## Zn₃LaSi₂ (P6/mmm, #191), started as P6/mmm
SCAN results
remark: doubtful: it includes the strain energy of another functional's geometry
formation energy: -0.17 eV/atom